Calculated properties

Formula, Space group, Case, Functional, Remark, Conduction-band effective mass [m0]
W4S7Se, P3m1, -0.5% biaxial strain parallel to (0001), GFN1-xTB (tight binding), doubtful, 0.63
Sr2AlNbO6, P4/mmm, -, r²SCAN, doubtful, 0.43
Ga2Al2P3As, Pm, +3.6% uniaxial strain along [100], GGA-PBEsol, -, 0.32
SnZnO2, P4mm, -, r2SCAN+rVV10, -, 0.50
LuTaO4, P2/c, -1.5% uniaxial strain along [100], GGA-PBE, doubtful, 1.61
Pb2Ge2Se2TeS, Pm, -, GGA-PBE, -, 0.36
BaHfO2S, P4mm, -, revPBE, -, 0.57
defect chalcopyrite zinc gallium selenide, -, -, GGA-PBEsol, -, 0.13